Simulation summary

LDA+SOC gives Ta5Pd (Cmmm) a mean density of states in a window of roughly ±0.2 eV centred on EF of 0.882 states/eV per atom.
r²SCAN gives CaMgAu2 (P4/mmm) a mean density of states in a window of roughly ±0.4 eV centred on EF of 0.373 states/eV per atom.
GGA-PBEsol gives Cs2ZnF4 (I4/mmm) (remark: doubtful) a harmonic mean of the directional hole effective masses of 4.573 m_e.
HISS predicts that HfNb5 (Cmmm) (at 7.5 GPa) has a computed bandgap of 0.00 eV.
r²SCAN gives Ga3PO7 (R3m) a maximum zone-centre phonon frequency ω_max of the modelled cell of 1137 1/cm.
HISS gives Pb2CuAuO4 (P4/mmm) a volume of 15.0 Å³ per atom.
r²SCAN predicts that YNbSi (P4/nmm) has a mean density of states in a window of roughly ±0.2 eV centred on EF of 0.989 states/eV per atom, an elastic stiffness coefficient c11 of 125.9 GPa, an elastic stiffness coefficient c12 of 135.8 GPa, an elastic stiffness coefficient c13 of 65.51 GPa, an elastic stiffness coefficient c33 of 183.3 GPa and an elastic stiffness coefficient c44 of 66.88 GPa.
rMS-RPBEl predicts that SbAlPAs (P-4m2) has a volume of 26.6 Å³ per atom.
HSE gives Zr2AgCu (P4mm) (with the lattice vectors of Ti2AgCu) a mean density of states in a window of roughly ±0.2 eV centred on EF of 0.411 states/eV per atom and a mean Fermi speed of 6.352 10⁵ m/s.
GGA-PBEsol predicts that Ta4GaSi (I422) has a heat of formation of -0.43 eV per atom.
LDA predicts that ordered Mg0.25Cd0.75O (P-43m) has a lowest zone-center optical phonon frequency (negative if imaginary) of 79.56 1/cm.
HSE gives Ca2AlBiO6 (I4/m) a computed bandgap of 3.12 eV.
HISS predicts that ordered In0.4Ga0.4Al0.2P (I-4m2) has a computed bandgap of 2.48 eV.
rev-vdW-DF2 gives LuAl2Si2 (P-3m1) a volume of 19.2 Å³ per atom.
HSE gives AuGeP2 (I-42d) a heat of formation of 0.05 eV per atom.
LAK predicts that Nb6NiPt (Pm-3) (remark: doubtful: it includes the strain energy of another functional's geometry) has a heat of formation of -0.21 eV per atom.
r²SCAN predicts that MgBiO3 (R-3) (-1% equibiaxial strain in (10-10)) has a strain energy per atom of 2.074 meV/atom and an average in-plane stress (σxx + σyy)/2 (tensile > 0) of -2.480 GPa.
r²SCAN gives InAgAs2 (P2/m) an avg. NN distance at the Ag site (6 neighbors) of 2.774 angstrom.
OFR2 predicts that CoMn3Ni4 (P4/mmm) (+1.6% uniaxial strain along [110]) (remark: not the ground state) has a net spin moment of 1.12 μB per atom.
r²SCAN predicts that Ta2CrFe (Fm-3m) has a lowest zone-center optical phonon frequency (negative if imaginary) of 174.2 1/cm.
r²SCAN gives SnSiO4 (Cmmm) a lowest zone-center optical phonon frequency (negative if imaginary) of 149.3 1/cm, a κl,avg (300 K) of 31.20 W m⁻¹ K⁻¹ and an average lattice thermal conductivity of the isotopically pure crystal at 300 K of 32.48 W m⁻¹ K⁻¹.
GGA-PBEsol predicts that silver lanthanum tungstate (I-4) has a static k value of 13.0.
r2SCAN+rVV10 predicts that ordered PbZnS0.5Se1.5 (R3m) has an effective mass of electrons of 0.68 m_e.
r²SCAN gives Ag2AuIn (P4/mmm) a bulk elastic modulus of 101 GPa.